Calculated properties

When rhombohedral ZnBeSeTe (R3m) (ε_biax = -2% in the (0001) plane) is calculated with PBEsol, the theoretical energy band gap is 1.48 eV.
We ran PBEsol on trigonal Mg2SrSb2 (P-3m1) (ε_biax = -1% in the (0001) plane) (remark: without LO-TO splitting) and found that its highest phonon wavenumber at q = 0 (without LO–TO splitting) is 241 cm-1.
When antifluorite beryllium carbide is calculated with MS2, the theoretical energy band gap is 1.43 eV.
When D022 Pd3In is calculated with PBEsol, the electronic DOS in a window of about ±0.2 eV centered on the Fermi energy is 0.425 states/eV per atom, the mean magnitude of the group velocity on the Fermi surface is 6.185 10⁵ m/s, the Drude plasma energy ħω_p averaged over directions is 5.683 eV, the intraband plasma energy for polarisation parallel to the basal plane is 5.346 eV, the ħω_p,c is 6.304 eV and the (ρλ)_avg over directions is 11.21 10⁻¹⁶ Ω m².